DFT results

r2SCAN ΔSCF run on a-InGaZnO4 (cooling rate 270 K/ps), metal with a share of the trapped electrons at an O vacancy holding one H (charge -1; with two electrons trapped on metals) (remark: not checked against measurements; a learned potential made the glass; without the cell's charged background, about 0.2 eV higher per unit of positive charge; most sites may ionize in a larger cell; most sites include a lasting rearrangement of the glass; most sites are probably less stable than at charge +1) finished: Zn 2p binding energy minus its mean value in the defect-free film (averaged over 9 Zn sites) = 0.05 eV, lowest shift in Zn 2p core-electron binding energy (ΔCEBE) among 9 zinc sites, measured from the zinc mean in the defect-free film = -0.31 eV, ΔBE(Zn 2p) relative to the Zn mean in the defect-free film (max of 9 Zn sites) = 0.54 eV
HSE06 ΔSCF on r2SCAN geometries run on amorphous indium gallium zinc oxide with an atomic ratio of In:Ga:Zn = 5:1:3, Zn atom (neighbours O at 1.96, 2.09, 2.22 and 2.29 Å; H at 1.68 Å; nearest metal Zn at 2.70 Å; 1.68 Å from the defect) at interstitial H (charge -1; as H on metal; nearest metals Zn at 1.7 Å, Zn at 1.8 Å, Zn at 1.9 Å, In at 3.3 Å and In at 3.3 Å) (remark: not checked against measurements; a learned potential made the glass; usually not the lowest form at this charge; without the cell's charged background, about 0.2 eV higher per unit of positive charge) finished: Zn 2p binding energy relative to the average for zinc in the defect-free film = 0.11 eV
HSE06 ΔSCF on r2SCAN geometries run on amorphous In-Ga-Zn oxide (In:Ga:Zn = 4:2:3), Zn atom (neighbours O at 1.85, 1.87 and 1.91 Å; nearest metal In at 3.01 Å; 2.28 Å from the defect) at an O vacancy (charge +2; the missing O was bonded to 1 In, 1 Ga and 2 Zn; nearest metals Zn at 2.3 Å, Zn at 2.3 Å, Ga at 2.9 Å, Ga at 3.2 Å and In at 3.7 Å) (remark: not checked against measurements; a learned potential made the glass; includes a lasting rearrangement of the glass; without the cell's charged background, about 0.2 eV higher per unit of positive charge) finished: Zn 2p binding energy relative to the average for zinc in the defect-free film = 0.70 eV
LAK ΔSCF on r2SCAN geometries run on amorphous indium gallium zinc oxide with an atomic ratio of In:Ga:Zn = 3:1:2, Zn atom (neighbours O at 1.91, 1.92, 1.96 and 2.02 Å; nearest metal In at 3.08 Å), pristine, quenched model 5 (remark: not checked against measurements; a learned potential made the glass) finished: Zn 2p binding energy relative to the average for zinc in the defect-free film = -0.28 eV
r2SCAN ΔSCF run on amorphous In-Zn oxide (In:Zn = 1:2), Zn atom (neighbours O at 1.95, 1.99 and 2.18 Å; H at 1.55 Å; nearest metal Zn at 2.73 Å; 1.55 Å from the defect) at interstitial H (charge -1; as H on metal; nearest metals Zn at 1.5 Å, In at 2.2 Å, Zn at 2.5 Å, In at 2.6 Å and Zn at 2.8 Å) (remark: not checked against measurements; a learned potential made the glass; usually not the lowest form at this charge; includes a lasting rearrangement of the glass; without the cell's charged background, about 0.2 eV higher per unit of positive charge) finished: Zn 2p binding energy relative to the average for zinc in the defect-free film = 0.30 eV
HSE06 ΔSCF on r2SCAN geometries run on amorphous indium gallium zinc oxide with an atomic ratio of In:Ga:Zn = 1:1:2, Zn atom (with a share of the trapped electrons; neighbours O at 1.96, 1.99 and 2.48 Å; nearest metal Zn at 2.40 Å; 1.63 Å from the defect) at an O vacancy (charge 0; the missing O was bonded to 1 In, 1 Ga and 2 Zn; nearest metals Zn at 1.6 Å, Zn at 1.7 Å, In at 2.1 Å, Ga at 2.9 Å and Ga at 3.7 Å) (remark: not checked against measurements; a learned potential made the glass; includes a lasting rearrangement of the glass) finished: Zn 2p binding energy relative to the average for zinc in the defect-free film = 0.08 eV
LAK ΔSCF on r2SCAN geometries run on amorphous In-Zn mixed oxide with a molar In-to-Zn ratio of 1:1, Zn atom (neighbours O at 1.82, 1.85 and 1.91 Å; nearest metal Zn at 2.94 Å; 3.29 Å from the defect) at an O vacancy (charge +2; the missing O was bonded to 3 In and 1 Zn; nearest metals Zn at 2.1 Å, In at 2.4 Å, In at 2.6 Å, In at 2.7 Å and Zn at 2.8 Å) (remark: not checked against measurements; a learned potential made the glass; without the cell's charged background, about 0.2 eV higher per unit of positive charge) finished: Zn 2p binding energy relative to the average for zinc in the defect-free film = 0.41 eV
r2SCAN ΔSCF run on amorphous indium gallium zinc oxide with an atomic ratio of In:Ga:Zn = 2:1:2, Zn atom (neighbours O at 1.94, 2.06 and 2.12 Å; H at 1.54 Å; nearest metal Zn at 2.95 Å; 1.54 Å from the defect) at interstitial H (charge -1; as H on metal; nearest metals Zn at 1.5 Å, Zn at 1.9 Å, Zn at 2.3 Å, In at 2.7 Å and Zn at 3.3 Å) (remark: not checked against measurements; a learned potential made the glass; usually not the lowest form at this charge; includes a lasting rearrangement of the glass; without the cell's charged background, about 0.2 eV higher per unit of positive charge) finished: Zn 2p binding energy relative to the average for zinc in the defect-free film = 0.15 eV
HSE06 ΔSCF on r2SCAN geometries run on amorphous indium gallium zinc oxide with an atomic ratio of In:Ga:Zn = 3:1:1, Zn atom (neighbours O at 1.88, 1.95 and 1.97 Å; H at 1.68 Å; nearest metal Zn at 2.88 Å; 1.68 Å from the defect) at an O vacancy holding one H (charge -1; as H on metal; the missing O was bonded to 3 In; nearest metals In at 1.8 Å, In at 2.0 Å, In at 2.5 Å, Zn at 2.6 Å and In at 3.6 Å) (remark: not checked against measurements; a learned potential made the glass; metals trap two of the electrons, and in HSE06 such forms are almost never as stable as charge +1; without the cell's charged background, about 0.2 eV higher per unit of positive charge) finished: Zn 2p binding energy relative to the average for zinc in the defect-free film = -0.35 eV
LAK ΔSCF on r2SCAN geometries run on amorphous indium gallium zinc oxide with an atomic ratio of In:Ga:Zn = 2:2:1, Zn atom (with a share of the trapped electrons; neighbours O at 1.98, 1.98 and 2.01 Å; nearest metal In at 2.62 Å; 5.42 Å from the defect) at interstitial H (charge -1; as a hydroxyl; nearest metals In at 2.6 Å, In at 2.8 Å, In at 2.9 Å, Ga at 3.0 Å and In at 3.1 Å) (remark: not checked against measurements; a learned potential made the glass; the structure isn't a minimum in HSE06; metals trap two of the electrons, and in HSE06 such forms are almost never as stable as charge +1; includes a lasting rearrangement of the glass; without the cell's charged background, about 0.2 eV higher per unit of positive charge) finished: Zn 2p binding energy relative to the average for zinc in the defect-free film = -0.16 eV
HSE06 ΔSCF on r2SCAN geometries run on amorphous indium gallium zinc oxide with an atomic ratio of In:Ga:Zn = 1:3:2, nearest metal to an H on metal at an O vacancy holding one H (charge -1; with two electrons trapped on metals) (remark: not checked against measurements; a learned potential made the glass; without the cell's charged background, about 0.2 eV higher per unit of positive charge; some sites may ionize in a larger cell; some sites aren't minima in HSE06; some sites include a lasting rearrangement of the glass; most sites are probably less stable than at charge +1) finished: Zn 2p binding energy minus its mean value in the defect-free film (averaged over 6 Zn sites) = -0.05 eV, lowest shift in Zn 2p core-electron binding energy (ΔCEBE) among 6 zinc sites, measured from the zinc mean in the defect-free film = -0.38 eV, ΔBE(Zn 2p) relative to the Zn mean in the defect-free film (max of 6 Zn sites) = 0.19 eV
HSE06 ΔSCF on r2SCAN geometries run on amorphous In-Zn oxide (In:Zn = 1:3), Zn atom (neighbours O at 1.98, 1.99, 2.00 and 2.01 Å; nearest metal Zn at 2.81 Å), defect-free, quenched sample 4 (remark: not checked against measurements; a learned potential made the glass) finished: Zn 2p binding energy relative to the average for zinc in the defect-free film = -0.29 eV